Calculated properties

Calculations on BaMg₂P₂(0001) [P-3m1] deposited on BaAgSb(0001) [P6₃/mmc] with r2SCAN+rVV10 yield a separation work of 0.430 J/m^2, a shortest distance across the interface of 2.91 Å and an interface dipole Δ of 1.20 eV.

With r2SCAN+rVV10, we obtain for platinum(111) [Fm-3m] deposited on lithium arsenide (0001) [P6₃/mmc] (remark: this method failed a lab check: work of separation) a separation work of 1.76 J/m^2.

With r2SCAN+rVV10, we obtain for Ti₂AlN(0001) [P6₃/mmc] deposited on zinc selenide (111)B [F-43m], lattice match 2 a shortest distance across the interface of 2.48 Å and an interface dipole Δ of -0.315 eV.

Calculations on indium tantalate (11-1) [P2/c] deposited on BiCuS₂(001) [Pnma] with r2SCAN+rVV10 yield a separation work of 0.740 J/m^2, a shortest distance across the interface of 2.01 Å and an interface dipole Δ of 0.0854 eV.

Calculations on Al3Sc(111) on LaScO3(100) (orthorhombic perovskite structure) with r2SCAN+rVV10 (remark: this method failed a lab check: a work of adhesion's change between two substrates) yield an ideal work of separation (W_sep) of 1.28 J/m^2, a work of adhesion (limited to the metal's work of cohesion) of 1.28 J/m^2 and an angle of contact of 98.4 deg.

With r2SCAN+rVV10 with HSE06 band edges, we obtain for a hafnium nitride (100) [Fm-3m]/copper zinc germanium sulfide (001) [I-42m] stack (remark: this method failed a lab check: a barrier's change between two metals on one substrate) an electron Schottky barrier of 1.02 eV and a hole Schottky barrier of 0.638 eV.

Calculations on NdGa₂(0001) [P6/mmm] deposited on lutetium pyrosilicate (010) [C2/m] with r2SCAN+rVV10 yield a shortest distance across the interface of 2.41 Å and an interface dipole Δ of 2.56 eV.

With r2SCAN+rVV10, we obtain for P63/mmc Ti2AlC(0001) on Fm-3m Cs2PtCl6(100), fit 2 a shortest distance across the interface of 2.47 Å and an interface dipole Δ of 0.245 eV.

Calculations on zinc telluride (110) with a samarium overlayer with DFT-r2SCAN yield an interface energy E_int of -1.90 J/m^2.

Calculations on a RbLuO₂(0001) [R-3m]/BaCu₂O₂(100) [I4₁/amd] junction with r2SCAN+rVV10 with HSE06 band edges yield a ΔEv (RbLuO₂ relative to BaCu₂O₂) of 1.54 eV and a ΔEc (RbLuO₂ relative to BaCu₂O₂) of 4.13 eV.

With r2SCAN+rVV10, we obtain for ScPt(110) [Pm-3m] deposited on HoMg(110) [Pm-3m] a separation work of 2.34 J/m^2, a shortest distance across the interface of 2.86 Å and a contact potential Vc of -0.0800 eV.

Calculations on a cadmium selenide (110) [F-43m]/titanium disulfide (0001) [P-3m1] junction with r2SCAN+rVV10 with HSE06 band edges yield a ΔEv (CdSe relative to TiS₂) of -0.0538 eV and a ΔEc (CdSe relative to TiS₂) of 0.722 eV.